Calculated properties

compound & system & method & remark & result \\
\hline
antipolar o-HfO2 (100) film (Pbca, freestanding, 6 cation layers thick) & indices based on a 10.0 × 5.2 × 5.0 Å unit cell, Cl substituted for 1 O per 26 Å² on each face, 2 Cl per O removed & r²SCAN on r²SCAN+rVV10 geometries & not checked against measurements & E_surf (mean of both faces, relative to the crystal and free HCl and H2O at 0 K) 1.28 J/m^2; excess energy over the bulk monoclinic (P21/c) polymorph and free HCl and H2O molecules at 0 K 393.3 meV per cation; E_rel of the parent crystal (reference: bulk monoclinic P21/c) 44.1 meV per cation; energy of the exchange reaction between the bare film and HCl, evolving H2O, per O replaced by 2 Cl (negative if exothermic) -1.371 eV; size of the vacuum-level shift from one face to the other 0.00 eV \\
the reaction TaCp(CO)4* → Ta(CO)4* + (Cp)* on Al-terminated Al3Ta(110) & - & harmonic transition-state theory on optB88-vdW//rev-vdW-DF2 & the same calculation in rev-vdW-DF2 missed its lab check on barriers & log10 of the forward rate constant in s⁻¹ at 200 °C 7.3; log10 of the forward rate constant in s⁻¹ at 300 °C 8.3; log10 of the forward rate constant in s⁻¹ at 400 °C 9.1; lg(k_rev/s⁻¹) at 300 °C, site-normalised, unit coverages -2.0; base-10 logarithm of the reactive sticking coefficient at 300 °C -2.6 \\
F-43m InAs host with germanium incorporated at 1.56% of the indium lattice positions (2.8×10²⁰ cm⁻³) & periodic impurity array (q = 0), undoped r2SCAN+rVV10 latt. params., w/o SOC & TASK on r²SCAN geometries & the same calculation in HSE06 missed its lab check & absorption-edge blueshift of the pristine host in the rigid-band approximation (RBA) at equivalent electron doping 1.230 eV; optical mass m_opt of the unperturbed host bands filled to the same electron concentration 0.255 m_e; unscreened plasma energy of the undoped host in the rigid-band approximation at the same electron concentration 1.23 eV \\
Al atom inserted into amorphous AlN & charge state 0, ground-state site in each structural model, averaged over models & HSE06 on r²SCAN geometries & not checked against measurements; a learned potential made the glass; charge or spin leaves the guest in some cells; an electronic state is unsure & solution energy relative to a free Al atom -2.51 eV \\
a free-standing (001) film of 2 cation layers cut from monoclinic (P21/c) Hf0.5Zr0.5O2 & Hf and Zr in alternate planes, with 2 H2O taken up on each face per 27 Å² cell & r²SCAN+rVV10 & not checked against measurements & energy with respect to the bulk monoclinic (P21/c) phase and isolated H2O at 0 K -33.3 meV per cation; E_rel of the parent crystal (reference: bulk monoclinic P21/c) 0.4 meV per cation \\
the reaction Sc(Me-amd)Cp2(g) + 3 Al(C2H5)3(g) → Al3Sc(s) + 12/5 CpH(g) + 9 C2H4(g) + 2 HCN(g) + 29/5 H2(g) & Me-amd: N,N'-dimethylacetamidinate & optB88-vdW//rev-vdW-DF2 & this method missed its lab check, putting depositions too far uphill & electronic energy of reaction 14.67 eV; ΔG_rxn (200 °C, each gas at 1 bar) 3.25 eV; ΔG_rxn (300 °C, each gas at 1 bar) 1.26 eV; ΔG_rxn (400 °C, each gas at 1 bar) -0.72 eV \\
wurtzite ZnO & Zn-site As (As_Zn), Δμi = 0 for all elements, relative to the elemental phases & r²SCAN with HSE06 band edges & an unsure finite-size correction; not checked against measurements & formation energy ΔEf with the Fermi level at the center of the bandgap 1.22 eV; lowest-formation-energy charge state at midgap 3 e \\
fluorinated β-Ga2O3(010), with 2.9 terminal F and 8.7 bridging F per nm² & etch step *GaF3 + HCl(g) → *GaF3-Cl + H (on 1 O) (HCl splitting its H-Cl bond), 1.37 nm² slab model & RPBE//r²SCAN+rVV10 & not checked against measurements; other bonds change too; the product isn't quite the equation's; the surface is metastable, as it has a lower form & reaction energy ΔEr (product relative to isolated reactants) -0.25 eV \\
reaction HCl* + O* → OH* + Cl* on Al-terminated γ-TiAl(110) & - & harmonic transition-state theory on r²SCAN+rVV10//rev-vdW-DF2 & the same calculation in rev-vdW-DF2 missed its lab check on barriers; a lower minimum than the products' lies just after the saddle; the slab's lower magnetic state isn't used & lg(k_rev/s⁻¹) at 300 °C, site-normalised, unit coverages 10.0 \\
monolayer GeS in the SnS structure & armchair lattice constant changed by +2%, zigzag unchanged, internal coordinates relaxed from a polar input structure & LDA & not checked against measurements & valence band edge referenced to the upper vacuum level -4.816 eV; energy of the conduction band bottom with the top-side vacuum level set to zero -3.567 eV \\
Y-doped m-Hf0.5Zr0.5O2 (P21/c), 12.5 cat% Y, with 3.12% compensating O vacancies & lattice-matched to the polar phase's (111) plane under +2% biaxial strain, own minimum-energy orientation, cation disorder from a single Hf14Zr14Y4O62 SQS & LDA & not checked against measurements & minimum pseudocubic lattice parameter 4.967 angstrom; bpc (apc ≤ bpc ≤ cpc) 5.085 angstrom; longest pseudocubic lattice parameter 5.296 angstrom \\
CH3OH(ads) on CoSi(100) with Co/Si termination & - & rev-vdW-DF2 & - & shortest adsorbate-to-substrate O–Co bond distance 2.07 angstrom; largest C-H bond length inside the adsorbate 1.10 angstrom; C-O bond length of the adsorbed species 1.45 angstrom; O-H bond length of the adsorbed species 0.98 angstrom \\
Pca2₁ HfO2 with 12.5% Nd on cation sites, compensated by vacancies on 3.12% of O sites & at zero stress, single quasirandom Hf28Nd4O62 supercell without domain walls, tensor axes: 1 long axis, 3 along P (P = 0 in fluorite) & LDA & not checked against measurements; the polar phase is strongly distorted & elastic constant C11 359 GPa; elastic constant C22 414 GPa; elastic constant C33 404 GPa; elastic constant C23 150 GPa; elastic constant C13 121 GPa; elastic constant C12 145 GPa \\
gas-phase reaction Co(CO)2(NO)(NMe3) → Co(CO)(NO)(NMe3) + CO & - & a collision-limit estimate on PBE0-D3(BJ) & not checked against measurements; the functionals disagree widely & log10 of an upper bound on the high-pressure rate constant in s⁻¹ at 200 °C 4.5; log10 of an upper bound on the high-pressure rate constant in s⁻¹ at 300 °C 6.9; log10 of an upper bound on the high-pressure rate constant in s⁻¹ at 400 °C 8.7 \\
AlN(0001), with NH2 on three in four of the top Al atoms and NH3 on the rest & reaction N-H* + MoOF4 → N-MoOF3* + HF, 1.00 nm² cell, gas at 10 Pa & transition-state theory on rev-vdW-DF2//r²SCAN+rVV10 & this method missed its lab check on sticking probabilities; an unconfirmed saddle; includes a surface proton's move; other bonds change too; the polar slab has an unscreened field; the saddle may be that of another motion; with estimated vibrations & log10 of the net rate per site in s⁻¹ at 150 °C, for this reaction in the absence of competing ones 1.6; log10 of the net rate per site in s⁻¹ at 250 °C, for this reaction in the absence of competing ones 1.3; log10 of the net rate per site in s⁻¹ at 350 °C, for this reaction in the absence of competing ones 1.1; log10 of the net rate per site in s⁻¹ at 450 °C, for this reaction in the absence of competing ones 1.0 \\
silicon-doped monoclinic HfO2, S.G. P21/c, 3.12% cation-site doping, 3.12% of O sites vacant and uncompensated & unstressed, disorder represented by a single Hf31SiO62 quasirandom cell & PBEsol & not checked against measurements & minimum pseudocubic lattice parameter 5.109 angstrom; bpc (apc ≤ bpc ≤ cpc) 5.149 angstrom; longest pseudocubic lattice parameter 5.284 angstrom \\